DFT results

compound	symmetry	method	remark	ΔE<sub>mix</sub> vs. I4/mmm Sc<sub>8</sub>Si and I4/mmm Zr<sub>8</sub>Si [meV/atom]
Zr<sub>5</sub>Sc<sub>3</sub>Si	Fmm2	optB88-vdW	doubtful: it includes the strain energy of another functional's geometry	-4.447